First-principles data

## a 5-layer stack of MoS2 in AbA BcB CbC BcB CbC stacking, sites lettered from the bottom, anions in capitals
HSE06 on r²SCAN+rVV10 geometries results
remark: not checked against measurements
zone-center VBM energy with the top-side vacuum level set to zero: -5.773 eV
contribution of layer 1 from the bottom to the valence band maximum: 6 %
contribution of layer 2 from the bottom to the valence band maximum: 27 %
contribution of layer 3 from the bottom to the valence band maximum: 38 %
contribution of layer 4 from the bottom to the valence band maximum: 25 %
contribution of layer 5 from the bottom to the valence band maximum: 5 %

## reaction TaNI* + H* → TaN* + HI* on N-terminated ε-TaN(10-11)
RPBE//rev-vdW-DF2 results
remark: this method puts whole depositions too far uphill
ΔE$_{rxn}$ (species adsorbed separately): 2.57 eV

## gaseous Hf(OiPr)4⁺, doublet, cation of: tetraisopropoxohafnium
ωB97X-D3(BJ) results
Hf Hirshfeld charge: 0.89 e
least positive Hirshfeld charge on one isopropoxo ligand: -0.10 e
most positive Hirshfeld charge on one isopropoxo ligand: 0.42 e
net Hirshfeld spin population at the Hf site: 0.01
lowest Hirshfeld spin population on one isopropoxo ligand: 0.00
highest Hirshfeld spin population on one isopropoxo ligand: 0.96

## amorphous In-Ga-Zn oxide (In:Ga:Zn = 1:1:2), Zn atom (bonded to 4 O; 3.63 Å from the defect) at an O vacancy holding one H (charge +1; as H on metal; the missing O was bonded to 1 In, 1 Ga and 2 Zn; nearest metals Zn at 1.9 Å, Ga at 1.9 Å, In at 2.2 Å, Zn at 2.4 Å and In at 3.4 Å)
LAK on r²SCAN geometries results
remark: such values missed their lab check; a learned potential made the glass
⁶⁷Zn quadrupole coupling constant (C_Q): 15.7 MHz

## gas-phase dissociation GaMe2(OH) → GaMe2 + OH
PBE0-D3(BJ)//ωB97X-D3(BJ) results
remark: not checked against measurements
bond dissociation energy at 0 K: 4.51 eV

## ZrN in Fm$\bar{3}$m, sheared along [11$\bar{2}$] on (111), cell otherwise free to relax
r²SCAN results
remark: not checked against measurements; approximate; only a few wavevectors were tested
Cauchy stress at the first lattice instability (soft-phonon type): 36.2 GPa
engineering shear strain at the onset of instability: 26.3 %

## antiparallel WSe$_{2}$/MoSe$_{2}$ van der Waals bilayer with stacking sequence AbA/CbC (bottom layer first), site letters run upward, cations lowercase and anions uppercase, layers constrained to equal in-plane lattice constants
optB86b-vdW results
remark: not checked against measurements
dipole potential step (upper vacuum relative to lower vacuum): -38.0 mV
ω$_{shear}$ (rigid layers): 11.2 cm-1
rigid-layer breathing mode frequency: 24.9 cm-1

## bare TiN(100) versus amorphous Si3N4 with 4.3 NH2 and 4.3 NH per nm², initial uptake of RuO4 with no inhibitor, precursor at 10 Pa
transition-state theory on r²SCAN+rVV10 (no better than guessing on published processes) results
remark: this method missed its lab check on sticking probabilities; first steps on ideal surfaces, not a film's selectivity; one patch of a glass that a learned potential made; the limits are for a further step that takes 1 s or no time; the slab has a lower form; this approach missed its lab check on selectivity; uptake on TiN(100) may be too high
lower-bound estimate of the decadic logarithm of the uptake-rate ratio of TiN(100) to Si$_{3}$N$_{4}$ at 150 °C: 7.5
lower-bound estimate of the decadic logarithm of the uptake-rate ratio of TiN(100) to Si$_{3}$N$_{4}$ at 250 °C: 6.9
lower-bound estimate of the decadic logarithm of the uptake-rate ratio of TiN(100) to Si$_{3}$N$_{4}$ at 350 °C: 6.4
upper-bound log10 uptake-rate ratio TiN(100)/Si$_{3}$N$_{4}$ at 150 °C: 10.4
upper-bound log10 uptake-rate ratio TiN(100)/Si$_{3}$N$_{4}$ at 250 °C: 9.2
upper-bound log10 uptake-rate ratio TiN(100)/Si$_{3}$N$_{4}$ at 350 °C: 8.4

## wurtzite AlN alloyed with Be and Zr at 12.5% and 12.5% of the cation sites, respectively, stress-free, Al$_{36}$Be$_{6}$Zr$_{6}$N$_{48}$ SQS supercell, one configuration
PBEsol results
remark: not checked against measurements
lattice parameter a: 3.164 Å
cell length c: 4.912 Å

## β-Ga$_{2}$O$_{3}$, P dopant on an O site, charge +2, spin 1/2, on the O site with 3 Ga at a mean 1.91 Å, about C1 symmetry, nucleus: P with 1 O at 1.64 Å and 2 Ga at 2.24 to 2.38 Å, part of the defect and with the most spin
PBEsol on HSE06 geometries results
remark: this charge is never the stable one; the isotropic part lacks core polarization; in a test radical the isotropic part was over 25% off the all-electron value
³¹P Fermi contact hyperfine constant: 158 MHz
³¹P anisotropic hyperfine coupling constant b (A∥ = a + 2b): 218 MHz

## gas-phase reaction Ru(PF3)5 → Ru(PF3)4 + PF3
a collision-limit estimate on ωB97M(2)//PBE0-D3(BJ) with Lindemann falloff results
remark: not checked against measurements
lg(k$_{upper}$ / s⁻¹) at 300 °C, 100 Pa of N$_{2}$: 2.2

## clean (110) surface of molybdenum, MoO2Cl2 adsorbed on a full inhibitor layer of ethanethiol (bound by EtSH → C2H5S* + ½ H2; 5.9 per nm²), cell footprint 1.54 nm²
transition-state theory on rev-vdW-DF2//r²SCAN+rVV10 results
remark: not checked against measurements; it binds more strongly between the inhibitors; the adsorbed precursor is ionized, so this holds only at about one per cell; with estimated vibrations
Arrhenius activation energy of molecular desorption at 400 °C: 0.91 eV
log10 of the molecular desorption rate constant in s⁻¹ at 250 °C: 7.6
log10 of the molecular desorption rate constant in s⁻¹ at 400 °C: 9.6
log10 of the molecular desorption rate constant in s⁻¹ at 550 °C: 10.8